DFT results

We ran r2SCAN meta-GGA on substitutional S on the O site complexed with substitutional S on the O site in ZnO (most stable configuration of each charge state) (remark: the pair may not be bound; not checked against measurements) and found that its lowest eigenvalue of the elastic dipole tensor in charge state 0 (positive for lattice expansion) is 21.7 eV, its intermediate principal elastic dipole component, charge 0 (sign convention: positive = expansive) is 22.0 eV and its largest principal value of the elastic dipole tensor in charge state 0 (positive for lattice expansion) is 22.9 eV.

We ran DD-r2SCAN on substitutional Cr on the Zn site in cubic ZnS (most stable configuration of each charge state) (remark: not checked against measurements) and found that its lowest eigenvalue of the elastic dipole tensor in charge state 0 (positive for lattice expansion) is 0.2 eV, its intermediate principal elastic dipole component, charge 0 (sign convention: positive = expansive) is 3.3 eV and its largest principal value of the elastic dipole tensor in charge state 0 (positive for lattice expansion) is 3.3 eV.

We ran HSE06 hybrid DFT on substitutional Os on the Ge site in rutile GeO₂ (most stable configuration of each charge state) (remark: not checked against measurements) and found that its lowest principal value of the force dipole tensor at defect charge q = +2, Fermi level at the top of the valence band (positive when it dilates the crystal) is 5.2 eV, its middle eigenvalue of the elastic dipole tensor, charge state +2, E_F at the valence band maximum (positive for lattice expansion) is 6.6 eV and its largest elastic dipole eigenvalue at charge +2, Fermi energy at the valence-band maximum (positive if the lattice expands) is 15.6 eV.

When substitutional C on the O site complexed with substitutional Y on the Hf site in HfO₂ (Pca2₁) (most stable configuration of each charge state) is calculated with r2SCAN meta-GGA (remark: the supercell may bias an open shell's anisotropy; not checked against measurements), the lowest eigenvalue of the elastic dipole tensor in charge state 0 (positive for lattice expansion) is 0.3 eV, the intermediate principal elastic dipole component, charge 0 (sign convention: positive = expansive) is 16.6 eV and the largest principal value of the elastic dipole tensor in charge state 0 (positive for lattice expansion) is 24.1 eV.